Simulation summary

Crystal & Case & Functional & Remark & Mean energy of the minority-spin Ti d level in the conduction band above the valence band edge [eV] & Lower edge of the minority-spin Ti d resonance in the conduction band relative to the valence band maximum [eV] & top of the minority-spin-channel Ti d band inside the conduction band, referenced to the VBM [eV] & Fractional occupation of the conduction-band Ti d level in the minority spin channel [%] & Ti projection of the minority-spin Ti d-like band in the CB [%] \\
\hline
Ga-site-doped GaN (P63mc, [Ti]/([Ti]+[Ga]) = 6.25%, N_Ti = 2.7×10²¹ cm⁻³) & periodic neutral doping, host r2SCAN lattice, single mirror plane at the site, without spin-orbit coupling & LAK on r2SCAN geometries & not checked against measurements; another form is close in energy, and other methods may prefer it; dopant states pin the Fermi level, so the carrier count is an estimate & 5.14 & 4.33 & 6.89 & 0.0 & 60 \\